Computed values

B3LYP-D4/C-PCM predicts that the first transition state in the aqueous cleavage of the Ge-Ge bond of GeH2(GeH3)-GeH3 (a cluster model of germanium) by water (2 further explicit waters, in pure water, direct path with no adduct; at this point: Ge-O forms, Ge-Ge breaks and H transfer) has a Ge–Ge distance to the leaving group of 4.370 Å, an imaginary frequency magnitude of 504 cm⁻¹, a forming Ge–O bond distance of 1.899 Å and an angle between the forming bond and the leaving-group bond of 123 degrees.
B3LYP-D4/C-PCM predicts that the second transition state in the aqueous oxidation of the Ge-Ge bond of Ge(OH)3-GeH3 (a cluster model of germanium) by H2O2 with HCl (3 further explicit waters, etchant at 1 mol/L, its parts already together, multistep oxidation; at this point: 2 Ge-O bonds form, Ge-Cl breaks and O-O breaks) has a Ge–Ge distance to the leaving group of 4.420 Å, an imaginary frequency magnitude of 501 cm⁻¹, a forming Ge–O bond distance of 2.315 Å and an angle between the forming bond and the leaving-group bond of 40 degrees.
B3LYP-D4/C-PCM predicts that the first intermediate in the aqueous cleavage of the Ge-Ge bond of Ge(OGeH3)2(GeH3)-GeH3 (a cluster model of germanium under its native oxide) by OH⁻ (3 further explicit waters, etchant at 1 mol/L, associative path; at this point: adduct) has a Ge–Ge distance to the leaving group of 2.450 Å.